{"compound": "ScNiGa₂(001)", "space_group": "#63", "system": "9.6 Å thin film", "method": "PBEsol", "surface energy [J/m2]": 1.91}
{"compound": "InAl₃P₂As₂", "space_group": "#38", "system": "neutral Al-site vacancy (site 1 of 2), 32-atom supercell", "method": "r2SCAN", "net spin moment of the cell [μB]": 0.999, "largest spin moment on one atom [μB]": 0.147}
{"compound": "Cu₂SnSSe₂(110)", "space_group": "#36", "system": "5.9 Å thin film", "method": "HSE06", "remark": "doubtful: it includes the strain energy of another functional's geometry", "surface energy [J/m2]": 0.33}
{"compound": "HfPt₂S₂Se₄", "space_group": "#156", "system": "Cl atom occupying a S lattice site (next to 3 Hf), 1-in-8 replacement", "method": "rVV10", "substitution energy [eV]": 0.07}
{"compound": "Ta₅Mo₃", "space_group": "#123", "system": "neutral Ta-site vacancy (site 3 of 3), 32-atom supercell", "method": "r2SCAN", "density of states within about 0.4 eV of the Fermi level [states/eV per atom]": 0.926}
{"compound": "Pt₂Ag", "space_group": "#141", "method": "r2SCAN", "remark": "doubtful", "density of states within about 0.4 eV of the Fermi level [states/eV per atom]": 0.337}
{"compound": "MnAlB", "space_group": "C2/m", "method": "HSE06", "calculated smallest direct gap [eV]": 1.284}
{"compound": "ordered Ta₀.₂₅Nb₀.₇₅Co₂", "space_group": "#156", "system": "neutral Nb-site vacancy (next to 12 Co and 4 Nb), 36-atom supercell", "method": "r2SCAN", "mean outward shift of the defect site's first shell of neighbours [Å]": -0.045, "largest shift of a host atom [Å]": 0.225}
{"compound": "MgFe2", "space_group": "Fd-3m", "system": "neutral Fe vacancy, 24-atom cell", "method": "PBEsol", "remark": "doubtful", "net spin moment of the cell [μB]": 23.34}
{"compound": "VAu₃(0001)", "space_group": "#194", "system": "9.2 Å thin film", "method": "r2SCAN", "remark": "not the ground state", "calculated band gap [eV]": 0.00}
{"compound": "MoCo₂(101̄0)", "space_group": "#194", "system": "8.0 Å thin film", "method": "r2SCAN", "density of states within about 0.2 eV of the Fermi level [states/eV per atom]": 0.925, "spin polarisation near the Fermi level [%]": -37.66, "largest spin moment on one atom [μB]": 2.026}
{"compound": "Cd₃Zn₃SSe₅", "space_group": "#1", "system": "neutral S interstitial, 24-atom supercell", "method": "HSE06", "calculated widest gap near the Fermi level [eV]": 1.589, "calculated gap between filled and empty levels [eV]": 1.589}
{"compound": "BiSbSe₃", "space_group": "#31", "method": "rVV10", "remark": "without LO-TO splitting", "highest zone-center phonon [cm-1]": 191}
{"compound": "RbK₂TlCl₄", "space_group": "#10", "method": "HSE06", "lattice constant a [Å]": 7.904, "lattice constant b [Å]": 4.567, "lattice constant c [Å]": 7.935}
{"compound": "Ag₂SiS₃", "space_group": "#14", "system": "Pt atom occupying an Ag lattice site (4-fold site), x_Pt = 12.5%", "method": "PBEsol", "remark": "doubtful", "net spin moment of the cell [μB]": 0.499}
{"compound": "α-Ta₂C", "system": "Sc atom occupying a Ta lattice site, 1-in-18 replacement", "method": "SCAN+rVV10", "density of states within about 0.4 eV of the Fermi level [states/eV per atom]": 0.314}